Calculated properties

Formula  Symmetry  Theory  Remark  Mean Fermi velocity [10⁵ m/s]
BaAu2  P6/mmm  r2SCAN+D3(BJ)  -  7.501
hexagonal NiBN₂  P6̄m2  DFT (PBE)  doubtful  3.806
tetragonal NiPtGeSi  P4mm  DFT (PBE)  -  6.396
CoCuAl  I4mm  DFT (PBE)  -  4.039